1. Mo (Im3̄m, no. 229), I in an interstitial position, at 1 bar I2, assuming no compound formation: RPBE on rescaled r²SCAN geometries (remark: not checked against measurements; the small cell strains the interstitial, raising its energy) common logarithm of the equilibrium I-to-host atom ratio in solid solution at 100 °C -148.6, common logarithm of the equilibrium I-to-host atom ratio in solid solution at 400 °C -84.3, common logarithm of the equilibrium I-to-host atom ratio in solid solution at 800 °C -54.4
2. Ni₂Al₃ (P3̄m1, no. 164), I in an interstitial position, I_Al plus the kicked-out Al atom, p_HI = p_H₂ = 1 bar, competing compounds not considered: r2SCAN meta-GGA (remark: not checked against measurements; the lowest interstitial has a host atom off its site, which may take a high barrier to reach; in the undisturbed crystal it would dissolve less, bind to vacancies much more strongly and perhaps move faster) common logarithm of the equilibrium I-to-host atom ratio in solid solution at 100 °C -66.5, common logarithm of the equilibrium I-to-host atom ratio in solid solution at 400 °C -39.0, common logarithm of the equilibrium I-to-host atom ratio in solid solution at 800 °C -26.2
3. PtAl₂ (Fm3̄m, no. 225), I in an interstitial position, I_Pt plus the kicked-out Pt atom, p_HI = p_H₂ = 1 bar, competing compounds not considered: PBEsol on rescaled r²SCAN geometries (remark: not checked against measurements; the lowest interstitial has a host atom off its site, which may take a high barrier to reach; in the undisturbed crystal it would dissolve less, bind to vacancies much more strongly and perhaps move faster) common logarithm of the equilibrium I-to-host atom ratio in solid solution at 100 °C -30.1, common logarithm of the equilibrium I-to-host atom ratio in solid solution at 400 °C -18.7, common logarithm of the equilibrium I-to-host atom ratio in solid solution at 800 °C -13.4
4. TaC (Fm-3m), interstitial I, I takes a site of C and pushes that atom out, under 1 bar of I2, if no compound forms: RPBE on rescaled r²SCAN geometries (remark: not checked against measurements; the small cell strains the interstitial, raising its energy) common logarithm of the equilibrium I-to-host atom ratio in solid solution at 100 °C -194.6, common logarithm of the equilibrium I-to-host atom ratio in solid solution at 400 °C -109.9, common logarithm of the equilibrium I-to-host atom ratio in solid solution at 800 °C -70.6